DFT results

GGA-PBE gives a nanosheet of ordered GeTe0.25Se0.75 an alloy formation energy referenced to the corresponding GeSe and GeTe sheets of 8.395 meV atom⁻¹.